A W–Al defect pair (W_{Hf}–Al_{Hf}) in monoclinic hafnium oxide (charge -1, spin 1, about C1 symmetry, nucleus: W with 7 O at 2.04 to 2.20 Å, part of the defect and with the most spin) was studied in hybrid DFT (HSE06), where its Voronoi atomic spin population ρ equals 1.519 electrons, its spin-up minus spin-down s occupation in the atom's PAW sphere equals 0.070 electrons, its spin-up minus spin-down p occupation in the atom's PAW sphere equals 0.006 electrons, its atomic d spin population ρ_d (PAW sphere) equals 1.442 electrons and its atomic f spin population ρ_f (PAW sphere) equals 0.001 electrons.